Calculated properties

crystal; symmetry; method; density of electronic states g(E) within roughly 0.4 eV on either side of the Fermi level [states/eV per atom]
Mo2C; Pnma; DFT-LDA; 0.516